Calculations on Li on Mg's site next to Sc on Mg's site in MgO (Fm-3m) (in its lowest form at each charge) with HSE06 (remark: not checked against measurements) yield a V_rel (q = +1, EF = VBM) of 4.5 Å^3 and a relaxation volume (charge state +1, electron reservoir at the CBM) of 14.8 Å^3.

Calculations on the surface reaction Ir(CH2CHCH2)3_ads → Ir(CH2CHCH2)2(CH2CCH2)_ads + H_ads on Ir(111) with 5.6 × 10¹⁴ cm⁻² of preadsorbed NH (slab area 1.61 × 10⁻¹⁴ cm² per cell) with harmonic transition-state theory on RPBE//rev-vdW-DF2 (remark: the layer has a lower arrangement that the search missed; the search may have missed a lower arrangement of the layer; any barrier to entering the layer is left out; may be too fast, as any rise to the separated fragments isn't counted) yield a log10(sr) at 300 °C, with sr the reactive sticking coefficient without blocking by the layer of -20.0.

Calculations on an N atom (bonded to 2 Al at 1.83 to 1.99 Å and 2 Ga at 1.90 to 1.91 Å; 4.6 Å from the defect's centre; 1.3 Å into the Al0.25Ga0.75N from the interface at the N face (000-1) of Al0.25Ga0.75N) at an N vacancy (charge +1; 5.8 Å into the Al0.25Ga0.75N from the interface at the N face (000-1) of Al0.25Ga0.75N) in a stack of Si3N4/Al0.25Ga0.75N system (polar Al0.25Ga0.75N orientations) with HSE06 ΔSCF (remark: atoms' shifts narrowly missed their lab check; one small model of the interface) yield an EB(N 1s, with defect) − EB(N 1s, same atom without defect) of 1.23 eV.

Calculations on Cu substituting for Ge in cristobalite-like germanium diselenide (I-42d, tetragonal) with HSE06 (remark: less sure for a partly filled d or f shell; a charge may not be stable; the host's gap may be too narrow; this method missed its lab check) yield a (3+/+) transition level above the valence band of 0.28 eV, a (3+/+) transition level below the conduction band of 2.16 eV, a (2-/3-) triple acceptor level above the valence band of 2.30 eV and a (2-/3-) triple acceptor level below the conduction band of 0.14 eV.

With harmonic transition-state theory on rev-vdW-DF2, we obtain for Al(C2H5)3* dissociation to Al(C2H5)2* and C2H5* on the Al-terminated Al3Ta(110) surface at a precoverage of 17.9 Ta nm⁻² (slab area 1.4 × 10⁻¹⁴ cm² per cell) (remark: this method missed its lab check on clean surfaces' barriers; an adsorbed state may be short-lived; it may split as it lands; no saddle, as the path falls straight to the products; may be too fast, as any rise to the separated fragments isn't counted) a log10 of the forward rate coefficient in s⁻¹ at 200 °C of 13.0, a log10 of the forward rate coefficient in s⁻¹ at 300 °C of 13.1 and a log10 of the forward rate coefficient in s⁻¹ at 400 °C of 13.1.

Calculations on a Zn–Cr defect pair (Zn(Si)–Cr(i)) in silicon (charge +1, spin 3/2, about C3v symmetry, nucleus: Si with 4 Si at 2.34 to 2.35 Å, 4.9 Å from the atom with the most spin, mean of 3 alike) with r²SCAN on HSE06 geometries (remark: may be spin-contaminated) yield an atomic spin population (Voronoi partitioning) of 0.007 electrons.

With r2SCAN, we obtain for the recoil ejection of Ti from the surface of clean TiN(100) after replacing N with 2 O at 11.2 nm⁻² (momentum imparted along the outward normal to Ti lying 0.44 Å below the uppermost atom and held to the surface by 5 Ti-O bonds, 0.71 nm² surface cell at 0 K) a mean d_Ti-O to the surface prior to the kick of 2.04 angstrom, a QTAIM charge of the kicked Ti atom prior to the kick of 2.09 e and an average Bader charge on the bonded O neighbours prior to recoil of -1.18 e.

Calculations on the reaction O-AlMe(OiPr)* + N2H4 → O-Al(OiPr)(NHNH2)* + CH4 (co-reactant's ligand exchange; following O-H* + AlMe2(OiPr) → O-AlMe(OiPr)* + CH4; the grafted Al is bonded to one O and one OH of the surface) on α-cristobalite SiO2(101) at a hydroxyl coverage of 4.9 nm⁻² (one OH per silanol Si) (simulation box cross-sectional area: 1.63 nm2) with rev-vdW-DF2//r²SCAN+rVV10 (remark: not checked against measurements; includes a rearrangement of the surface) yield an energy of adsorption of the unreacted species (exothermic taken as negative) of -0.93 eV.